DFT results

compound, system, functional, remark, result
gas-phase reaction HfCp2Cl2 + HF → HfCp2FCl + HCl, -, transition-state theory on r2SCAN-D4//PBE0-D3(BJ), not checked against measurements; the barrier from the reactants' complex may be much higher, log10 of the rate per molecule in s⁻¹ under 100 Pa of the co-reactant (200 °C) 0.9; log10 of the rate per molecule in s⁻¹ under 100 Pa of the co-reactant (300 °C) 1.1; log10 of the rate per molecule in s⁻¹ under 100 Pa of the co-reactant (400 °C) 1.2
gas-phase reaction Nb(NtBu)(NEt2)3 + SiH4 → Nb(NtBu)H(NEt2)2 + SiH3(NEt2), -, transition-state theory on ωB97M(2)//ωB97M-V, not checked against measurements; the saddle lies below the separated products; a lower saddle may have been missed, log10 of the rate per molecule in s⁻¹ under 100 Pa of the co-reactant (200 °C) -4.8; log10 of the rate per molecule in s⁻¹ under 100 Pa of the co-reactant (300 °C) -3.7; log10 of the rate per molecule in s⁻¹ under 100 Pa of the co-reactant (400 °C) -3.0
gas-phase reaction Ni(dmap)2 + HF → NiF(dmap) + Hdmap, dmap: 1-dimethylamino-2-propoxo, transition-state theory on ωB97M(2)//PBE0-D3(BJ), not checked against measurements; the saddle lies below the separated products; far from the other functionals; a ground state's spin is unsure; the reactants first form a complex; the products need a change of spin; the barrier from the reactants' complex may be much higher, log10 of the rate per molecule in s⁻¹ under 100 Pa of the co-reactant (200 °C) -0.6; log10 of the rate per molecule in s⁻¹ under 100 Pa of the co-reactant (300 °C) 1.5; log10 of the rate per molecule in s⁻¹ under 100 Pa of the co-reactant (400 °C) 2.0
gas-phase reaction In(OtBu)3 + H2O → In(OH)(OtBu)2 + tBuOH, -, transition-state theory on ωB97M(2)//PBE0-D3(BJ), not checked against measurements; the saddle lies below the separated products; the reactants first form a complex; the barrier from the reactants' complex may be much higher, log10 of the rate per molecule in s⁻¹ under 100 Pa of the co-reactant (300 °C) 6.7; log10 of the rate per molecule in s⁻¹ under 100 Pa of the co-reactant (400 °C) 6.1
the gas-phase reaction Ge(OMe)4 + HF → GeF(OMe)3 + MeOH, -, transition-state theory on ωB97M-V//PBE0-D3(BJ), not checked against measurements; the barrier from the reactants' complex may be much higher, log10 of the rate per molecule in s⁻¹ under 100 Pa of the co-reactant (200 °C) 0.0; log10 of the rate per molecule in s⁻¹ under 100 Pa of the co-reactant (300 °C) 0.5; log10 of the rate per molecule in s⁻¹ under 100 Pa of the co-reactant (400 °C) 0.8
gas-phase reaction GaMe2Cl + NH3 → GaMeCl(NH2) + CH4, -, transition-state theory on ωB97M(2)//PBE0-D3(BJ), not checked against measurements; the barrier from the reactants' complex may be much higher, log10 of the rate per molecule in s⁻¹ under 100 Pa of the co-reactant (200 °C) -7.1; log10 of the rate per molecule in s⁻¹ under 100 Pa of the co-reactant (300 °C) -5.3; log10 of the rate per molecule in s⁻¹ under 100 Pa of the co-reactant (400 °C) -4.1
the gas-phase reaction PF3 + NH3 → PF2(NH2) + HF, -, transition-state theory on CCSD(T)//PBE0-D3(BJ), not checked against measurements; the barrier from the reactants' complex may be much higher, log10 of the rate per molecule in s⁻¹ under 100 Pa of the co-reactant (200 °C) -10.9; log10 of the rate per molecule in s⁻¹ under 100 Pa of the co-reactant (300 °C) -8.5; log10 of the rate per molecule in s⁻¹ under 100 Pa of the co-reactant (400 °C) -6.8
gas-phase reaction PBr3 + H2O → PBr2(OH) + HBr, -, transition-state theory on PBE0-D3(BJ), not checked against measurements; the barrier from the reactants' complex may be much higher, log10 of the rate per molecule in s⁻¹ under 100 Pa of the co-reactant (200 °C) -16.0; log10 of the rate per molecule in s⁻¹ under 100 Pa of the co-reactant (300 °C) -12.7; log10 of the rate per molecule in s⁻¹ under 100 Pa of the co-reactant (400 °C) -10.4
the gas-phase reaction Ti(NMe2)4 + H2S → Ti(NMe2)3(SH) + HNMe2, -, transition-state theory on PBE0-D3(BJ), not checked against measurements; the barrier from the reactants' complex may be much higher, log10 of the rate per molecule in s⁻¹ under 100 Pa of the co-reactant (200 °C) 3.2; log10 of the rate per molecule in s⁻¹ under 100 Pa of the co-reactant (300 °C) 3.1; log10 of the rate per molecule in s⁻¹ under 100 Pa of the co-reactant (400 °C) 3.0
gas-phase reaction Ru(Me-amd)3 + H2O → Ru(OH)(Me-amd)2 + HMe-amd, "Me-amd: N,N'-dimethylacetamidinato", transition-state theory on ωB97M-V//PBE0-D3(BJ), not checked against measurements; the saddle lies below the separated products; the barrier from the reactants' complex may be much higher, log10 of the rate per molecule in s⁻¹ under 100 Pa of the co-reactant (200 °C) -1.3; log10 of the rate per molecule in s⁻¹ under 100 Pa of the co-reactant (300 °C) 0.0; log10 of the rate per molecule in s⁻¹ under 100 Pa of the co-reactant (400 °C) 0.4
the gas-phase reaction WH6 + H2O → WH5(OH) + H2, -, transition-state theory on PBE0-D3(BJ), not checked against measurements; the reactants first form a complex; the barrier from the reactants' complex may be much higher, log10 of the rate per molecule in s⁻¹ under 100 Pa of the co-reactant (200 °C) 6.5; log10 of the rate per molecule in s⁻¹ under 100 Pa of the co-reactant (300 °C) 5.9; log10 of the rate per molecule in s⁻¹ under 100 Pa of the co-reactant (400 °C) 5.6
gas-phase reaction SnCl2 + HF → SnFCl + HCl, -, transition-state theory on ωB97M(2)//PBE0-D3(BJ), not checked against measurements; the saddle lies below the separated products; the reactants first form a complex; the barrier from the reactants' complex may be much higher, log10 of the rate per molecule in s⁻¹ under 100 Pa of the co-reactant (200 °C) 3.5; log10 of the rate per molecule in s⁻¹ under 100 Pa of the co-reactant (300 °C) 3.5; log10 of the rate per molecule in s⁻¹ under 100 Pa of the co-reactant (400 °C) 3.4
gas-phase reaction SiMe(OMe)3 + H2O → Si(OH)(OMe)3 + CH4, -, transition-state theory on ωB97M-V//PBE0-D3(BJ), not checked against measurements; the barrier from the reactants' complex may be much higher, log10 of the rate per molecule in s⁻¹ under 100 Pa of the co-reactant (200 °C) -17.5; log10 of the rate per molecule in s⁻¹ under 100 Pa of the co-reactant (300 °C) -14.2; log10 of the rate per molecule in s⁻¹ under 100 Pa of the co-reactant (400 °C) -11.8
gas-phase reaction ZnBr2 + HF → ZnFBr + HBr, -, transition-state theory on CCSD(T)//PBE0-D3(BJ), not checked against measurements; the saddle lies below the separated products; the barrier from the reactants' complex may be much higher, log10 of the rate per molecule in s⁻¹ under 100 Pa of the co-reactant (200 °C) -1.4; log10 of the rate per molecule in s⁻¹ under 100 Pa of the co-reactant (300 °C) -0.4; log10 of the rate per molecule in s⁻¹ under 100 Pa of the co-reactant (400 °C) 0.3
gas-phase reaction BMe3 + NH3 → BMe2(NH2) + CH4, -, transition-state theory on CCSD(T)//PBE0-D3(BJ), not checked against measurements; the barrier from the reactants' complex may be much higher, log10 of the rate per molecule in s⁻¹ under 100 Pa of the co-reactant (200 °C) -9.3; log10 of the rate per molecule in s⁻¹ under 100 Pa of the co-reactant (300 °C) -7.3; log10 of the rate per molecule in s⁻¹ under 100 Pa of the co-reactant (400 °C) -5.8
gas-phase reaction HfCp2Cl2 + HF → HfCpFCl2 + CpH, -, transition-state theory on r2SCAN-D4//PBE0-D3(BJ), not checked against measurements; the barrier from the reactants' complex may be much higher, log10 of the rate per molecule in s⁻¹ under 100 Pa of the co-reactant (200 °C) -4.4; log10 of the rate per molecule in s⁻¹ under 100 Pa of the co-reactant (300 °C) -3.2; log10 of the rate per molecule in s⁻¹ under 100 Pa of the co-reactant (400 °C) -2.3
the gas-phase reaction SiH3Cl + HF → SiH2FCl + H2, -, transition-state theory on PBE0-D3(BJ), not checked against measurements; the barrier from the reactants' complex may be much higher, log10 of the rate per molecule in s⁻¹ under 100 Pa of the co-reactant (200 °C) -8.6; log10 of the rate per molecule in s⁻¹ under 100 Pa of the co-reactant (300 °C) -6.5; log10 of the rate per molecule in s⁻¹ under 100 Pa of the co-reactant (400 °C) -5.0
gas-phase reaction WF6 + H2 → WHF5 + HF, -, transition-state theory on r2SCAN-D4//PBE0-D3(BJ), not checked against measurements, log10 of the rate per molecule in s⁻¹ under 100 Pa of the co-reactant (200 °C) -14.8; log10 of the rate per molecule in s⁻¹ under 100 Pa of the co-reactant (300 °C) -11.4; log10 of the rate per molecule in s⁻¹ under 100 Pa of the co-reactant (400 °C) -9.0
the gas-phase reaction VCp2 + HF → VCpF + CpH, -, transition-state theory on ωB97M-V//PBE0-D3(BJ), not checked against measurements; the saddle lies below the separated products; the barrier from the reactants' complex may be much higher, log10 of the rate per molecule in s⁻¹ under 100 Pa of the co-reactant (200 °C) -3.0; log10 of the rate per molecule in s⁻¹ under 100 Pa of the co-reactant (300 °C) -1.7; log10 of the rate per molecule in s⁻¹ under 100 Pa of the co-reactant (400 °C) -0.8
gas-phase reaction SiHMe(OEt)2 + NH3 → SiMe(NH2)(OEt)2 + H2, -, transition-state theory on ωB97M-V//PBE0-D3(BJ), not checked against measurements; the barrier from the reactants' complex may be much higher, log10 of the rate per molecule in s⁻¹ under 100 Pa of the co-reactant (200 °C) -14.7; log10 of the rate per molecule in s⁻¹ under 100 Pa of the co-reactant (300 °C) -11.8; log10 of the rate per molecule in s⁻¹ under 100 Pa of the co-reactant (400 °C) -9.7
gas-phase reaction SeF2 + H2O → SeF(OH) + HF, -, transition-state theory on PBE0-D3(BJ), not checked against measurements; the barrier from the reactants' complex may be much higher, log10 of the rate per molecule in s⁻¹ under 100 Pa of the co-reactant (200 °C) -8.3; log10 of the rate per molecule in s⁻¹ under 100 Pa of the co-reactant (300 °C) -6.4; log10 of the rate per molecule in s⁻¹ under 100 Pa of the co-reactant (400 °C) -5.0
gas-phase reaction Co(EtCp)2 + HF → Co(EtCp)F + EtCpH, -, transition-state theory on ωB97M(2)//PBE0-D3(BJ), not checked against measurements; the saddle lies below the separated products; far from the other functionals; a ground state's spin is unsure; the products need a change of spin; the barrier from the reactants' complex may be much higher, log10 of the rate per molecule in s⁻¹ under 100 Pa of the co-reactant (200 °C) -12.4; log10 of the rate per molecule in s⁻¹ under 100 Pa of the co-reactant (300 °C) -9.8; log10 of the rate per molecule in s⁻¹ under 100 Pa of the co-reactant (400 °C) -7.9
gas-phase reaction WOCl4 + NH3 → WOCl3(NH2) + HCl, -, transition-state theory on PBE0-D3(BJ), not checked against measurements; the barrier from the reactants' complex may be much higher, log10 of the rate per molecule in s⁻¹ under 100 Pa of the co-reactant (200 °C) -3.6; log10 of the rate per molecule in s⁻¹ under 100 Pa of the co-reactant (300 °C) -2.4; log10 of the rate per molecule in s⁻¹ under 100 Pa of the co-reactant (400 °C) -1.6
gas-phase reaction ZrI4 + H2S → ZrI3(SH) + HI, -, transition-state theory on ωB97M(2)//PBE0-D3(BJ), not checked against measurements; the barrier from the reactants' complex may be much higher, log10 of the rate per molecule in s⁻¹ under 100 Pa of the co-reactant (200 °C) -4.9; log10 of the rate per molecule in s⁻¹ under 100 Pa of the co-reactant (300 °C) -3.5; log10 of the rate per molecule in s⁻¹ under 100 Pa of the co-reactant (400 °C) -2.4
the gas-phase reaction MoI4 + SiH4 → MoHI3 + SiH3I, -, transition-state theory on ωB97M-V//PBE0-D3(BJ), not checked against measurements; oxidative addition wasn't searched, log10 of the rate per molecule in s⁻¹ under 100 Pa of the co-reactant (200 °C) -6.6; log10 of the rate per molecule in s⁻¹ under 100 Pa of the co-reactant (300 °C) -4.9; log10 of the rate per molecule in s⁻¹ under 100 Pa of the co-reactant (400 °C) -3.7
gas-phase reaction As(OiPr)3 + H2O → As(OH)(OiPr)2 + iPrOH, -, transition-state theory on PBE0-D3(BJ), not checked against measurements; the barrier from the reactants' complex may be much higher, log10 of the rate per molecule in s⁻¹ under 100 Pa of the co-reactant (200 °C) -8.3; log10 of the rate per molecule in s⁻¹ under 100 Pa of the co-reactant (300 °C) -6.5; log10 of the rate per molecule in s⁻¹ under 100 Pa of the co-reactant (400 °C) -5.3
the gas-phase reaction Ti(OtBu)4 + HF → TiF(OtBu)3 + tBuOH, -, transition-state theory on r2SCAN-D4//PBE0-D3(BJ), not checked against measurements; the reactants first form a complex; the barrier from the reactants' complex may be much higher, log10 of the rate per molecule in s⁻¹ under 100 Pa of the co-reactant (200 °C) 5.3; log10 of the rate per molecule in s⁻¹ under 100 Pa of the co-reactant (300 °C) 4.7; log10 of the rate per molecule in s⁻¹ under 100 Pa of the co-reactant (400 °C) 4.2
gas-phase reaction Zn(OEt)2 + HF → ZnF(OEt) + EtOH, -, transition-state theory on PBE0-D3(BJ), not checked against measurements; the saddle lies below the separated products; the reactants first form a complex; the barrier from the reactants' complex may be much higher, log10 of the rate per molecule in s⁻¹ under 100 Pa of the co-reactant (400 °C) 6.3
gas-phase reaction SiHCl3 + HF → SiFCl3 + H2, -, transition-state theory on ωB97M-V//PBE0-D3(BJ), not checked against measurements; the barrier from the reactants' complex may be much higher, log10 of the rate per molecule in s⁻¹ under 100 Pa of the co-reactant (200 °C) -12.3; log10 of the rate per molecule in s⁻¹ under 100 Pa of the co-reactant (300 °C) -9.6; log10 of the rate per molecule in s⁻¹ under 100 Pa of the co-reactant (400 °C) -7.7
gas-phase reaction AlH3 + HF → AlH2F + H2, -, transition-state theory on PBE0-D3(BJ), not checked against measurements; the reactants first form a complex; the barrier from the reactants' complex may be much higher, log10 of the rate per molecule in s⁻¹ under 100 Pa of the co-reactant (400 °C) 6.8
gas-phase reaction As(OEt)3 + H2O → As(OH)(OEt)2 + EtOH, -, transition-state theory on r2SCAN-D4//ωB97M-V, not checked against measurements; the barrier from the reactants' complex may be much higher, log10 of the rate per molecule in s⁻¹ under 100 Pa of the co-reactant (200 °C) -8.1; log10 of the rate per molecule in s⁻¹ under 100 Pa of the co-reactant (300 °C) -6.4; log10 of the rate per molecule in s⁻¹ under 100 Pa of the co-reactant (400 °C) -5.2
the gas-phase reaction IrCl(PF3)2 + NH3 → Ir(NH2)(PF3)2 + HCl, -, transition-state theory on PBE0-D3(BJ), not checked against measurements; the saddle lies below the separated products; the barrier from the reactants' complex may be much higher, log10 of the rate per molecule in s⁻¹ under 100 Pa of the co-reactant (200 °C) -2.9; log10 of the rate per molecule in s⁻¹ under 100 Pa of the co-reactant (300 °C) -2.0; log10 of the rate per molecule in s⁻¹ under 100 Pa of the co-reactant (400 °C) -1.3